{"formula": "Cs2SnCl2At2", "sg": "I4/mmm", "xc": "AM05", "computed lowest direct bandgap [eV]": 1.525}
{"formula": "AgAu3Bi4O8", "sg": "R-3m", "xc": "HSE06", "computed lowest direct bandgap [eV]": 1.624}
{"formula": "C₄H₁₀N₂O₄", "sg": "#56", "case": "-1% isotropic strain within the (010) plane", "xc": "HSE06+D3(BJ)", "computed lowest direct bandgap [eV]": 7.032}
{"formula": "Tl2O2ClBr", "sg": "Pmm2", "xc": "GW (G0W0 from HSE06)", "computed lowest direct bandgap [eV]": 2.678}